Calculated properties

- GaSr4NaAs2Te3 (P2/m): r2SCAN+rVV10 ΔE_f -1.47 eV per atom
- Mo8WRb8Sb6TeO48 (P1): HSEsol ΔE_f -1.86 eV per atom